Computed values

Compound	Symmetry	System	Theory	Result
InAuLi2	F-43m	-	AM05	density of states within about 0.2 eV of the Fermi level 0.302 states/eV per atom; mean Fermi velocity 10.75 10⁵ m/s; Drude plasma energy (mean over directions) 7.474 eV; resistivity times mean free path, ρλ (mean over directions) 9.809 10⁻¹⁶ Ω m²
tetragonal CuSrO2	-	+1.5% uniaxial strain along [100]	DFT-PBEsol	density of states within about 0.2 eV of the Fermi level 0.179 states/eV per atom; mean Fermi velocity 6.742 10⁵ m/s; energy relative to the unstrained cell 1.816 meV/atom; uniaxial stress, positive in tension 2.944 GPa
TiScP2	R-3m	at 15 GPa	DFT-HSE06	density of states within about 0.2 eV of the Fermi level 0.373 states/eV per atom; mean Fermi velocity 6.005 10⁵ m/s
NiCu2In	P4/mmm	on the lattice of NiCu2Al	DFT-r2SCAN	density of states within about 0.2 eV of the Fermi level 0.404 states/eV per atom; mean Fermi velocity 6.826 10⁵ m/s; largest spin moment on one atom 0.000 μB; Drude plasma energy (mean over directions) 7.334 eV; Drude plasma energy (in the basal plane) 7.739 eV; Drude plasma energy (along c) 6.447 eV
AgMgSe2O6	C2/m	+2.4% uniaxial strain along [100]	DFT-r2SCAN	density of states within about 0.2 eV of the Fermi level 0.236 states/eV per atom; energy relative to the unstrained cell 0.745 meV/atom; uniaxial stress, positive in tension 0.698 GPa
Sc2O	P63mc	-	LDA (VWN)	density of states within about 0.2 eV of the Fermi level 0.900 states/eV per atom
Pt8Ta	I4/mmm	-	WC	density of states within about 0.2 eV of the Fermi level 0.874 states/eV per atom
cobalt monoboride	P63/mmc	-	r2SCAN+SOC	density of states within about 0.2 eV of the Fermi level 0.184 states/eV per atom
MoNb3C2N2	Pmm2	-	DFT-HSE06	density of states within about 0.2 eV of the Fermi level 0.348 states/eV per atom
W5TaTi2	C2/m	+1.5% biaxial strain in the (001) plane	DFT-PBEsol	density of states within about 0.2 eV of the Fermi level 0.899 states/eV per atom; energy relative to the unstrained cell 5.992 meV/atom; mean in-plane stress, positive in tension 4.306 GPa
Co3Ta4	P6/mmm	-	DFT-PBEsol	density of states within about 0.2 eV of the Fermi level 0.925 states/eV per atom; shear modulus (Hill average) 131.8 GPa; Young's modulus (Hill average) 335.6 GPa; elastic constant C11 465.8 GPa; elastic constant C12 146.4 GPa; elastic constant C13 124.4 GPa
TaRuFeZn	F-43m	-	DFT-PBEsol	density of states within about 0.2 eV of the Fermi level 0.962 states/eV per atom; mean Fermi velocity 2.528 10⁵ m/s; spin polarisation near the Fermi level -60.20 %; shear modulus (Hill average) 92.95 GPa; Young's modulus (Hill average) 246.3 GPa; elastic constant C11 317.1 GPa
ScLaS2	R3m	on the lattice of LaYS2	DFT-PBEsol	density of states within about 0.2 eV of the Fermi level 0.385 states/eV per atom; Drude plasma energy (mean over directions) 2.408 eV; Drude plasma energy (in the basal plane) 2.663 eV; Drude plasma energy (along c) 1.793 eV; resistivity times mean free path, ρλ (mean over directions) 35.65 10⁻¹⁶ Ω m²; resistivity times mean free path, ρλ (in the basal plane) 30.40 10⁻¹⁶ Ω m²
PtPd	P63/mmc	on the lattice of PtAu	DFT-HSE06	density of states within about 0.2 eV of the Fermi level 1.361 states/eV per atom; mean Fermi velocity 3.803 10⁵ m/s
PdRhO2 delafossite	-	-	DFT-PBEsol	density of states within about 0.2 eV of the Fermi level 0.164 states/eV per atom; mean Fermi velocity 5.355 10⁵ m/s; Drude plasma energy (in the basal plane) 4.036 eV; Drude plasma energy (along c) 0.356 eV; resistivity times mean free path, ρλ (mean over directions) 25.40 10⁻¹⁶ Ω m²; resistivity times mean free path, ρλ (in the basal plane) 17.00 10⁻¹⁶ Ω m²
NiPdB2	Pmn21	-	DFT-PBEsol	density of states within about 0.2 eV of the Fermi level 0.384 states/eV per atom; shear modulus (Hill average) 81.62 GPa; Young's modulus (Hill average) 221.3 GPa; Poisson's ratio (Hill average) 0.356; longitudinal speed of sound in a polycrystal 6.521 km/s; transverse speed of sound in a polycrystal 3.087 km/s